Compound & Space group & Case & Method & Remark & Result \\
\hline
K2PbSnBr6 & P4/mmm & - & DFT-PBE & - & calculated band gap 1.04 eV \\
InGa$_3$B$_2$N$_6$ & P3m1 & - & PET-OMAD-S (machine-learned potential) & - & C11 208.2 GPa; C12 229.3 GPa; C13 105.5 GPa; C33 514.0 GPa; C44 78.86 GPa \\
Li$_2$PtZn intermetallic & P4/mmm & - & DFT-PBEsol & - & unit-cell edge length c 5.215 Å; mass per unit volume 8.527 g/cm³; avg. NN distance r$_{NN}$ 2.496 Å \\
yttrium silver fluoride YAgF$_4$ & R$\bar{3}$m & - & SevenNet-0 (machine-learned potential) & - & C44 12.10 GPa \\
RuCoPd2Si8 & P2/m & - & DFT (LDA) & - & V/N 14.4 A^3/atom \\
magnesium cadmium sulfide MgCdS$_2$ & R3m & - & RPBE & without LO-TO splitting & highest optical phonon frequency at Γ 315 cm^-1 \\
Sb$_3$N$_5$ & Cmcm & -1.2% uniaxial strain along [001] & PET-OMat-S (machine-learned potential) & - & V/N 14.0 A^3/atom \\
gallium chloride GaCl$_3$ & - & 2D sheet, on the lattice of ScCl3 & DFT-r2SCAN & - & valence band maximum below the vacuum level 8.52 eV \\